DFT results

According to DFT (r2SCAN), Mg$_2$Zn$_{17}$ [R$\bar{3}$m] has a ΔH$_f$ of 0.0 eV atom⁻¹.

According to hybrid DFT (HSE06), ZrMoO$_5$ [C2/c] has a calculated direct gap E$_g$^dir of 3.68 eV, a calculated E$_{gap}$ with SO coupling of 3.64 eV, a crystal density of 3.63 g cm⁻³ and an energy above the lowest-energy combination of other phases of 80 meV per atom.

At the DD-r2SCANH with spin-orbit coupling level, Zr3WN6 [Ia-3] shows a calculated E$_{gap}$ of 1.8 eV.

At the DFT (r2SCAN) level, Ti2CuGe4 [Cmcm] shows a ΔH$_f$ of -0.4 eV atom⁻¹.